Computed values

HISS predicts that KGaH2 (#63) has a calculated direct band gap of 2.060 eV.